{"compound": "reaction Ru(acac)(CO)2* → Ru(acac)(CO)* + CO* on Al-terminated RuAl(100)", "system": "acac: acetylacetonate", "method": "harmonic transition-state theory on optB88-vdW//rev-vdW-DF2", "remark": "the same calculation in rev-vdW-DF2 missed its lab check on barriers", "200 °C forward rate constant, log10(k/s⁻¹)": -2.7, "300 °C forward rate constant, log10(k/s⁻¹)": 0.1, "400 °C forward rate constant, log10(k/s⁻¹)": 2.1, "log10(k_rev/s⁻¹) at 300 °C, per site at unit coverages": 6.7}